DFT results

Ga2AlAsSb2 (P3m1) by r²SCAN => lattice constant a 4.249 Å, lattice constant c 10.38 Å, density 4.961 g/cm³, mean distance to the nearest neighbour 2.560 Å, shortest distance between two atoms 2.460 Å